DFT results

Formula & System & Theory & Mean length of its Br-Cu bonds to the surface (before the kick) [Å] & Bader charge on the kicked Br atom before the kick [e] & Average Bader charge on the bonded Cu neighbours prior to recoil [e] \\
\hline
initially bare Cu(111), then modified (added Br: 6.1 per nm²) & recoil ejection of Br from the surface, kick along the outward normal to the Br atom, which has 3 Br-Cu bonds to the surface and is outermost, 0.66 nm² cell at 0 K & r²SCAN & 2.50 & -0.41 & 0.12 \\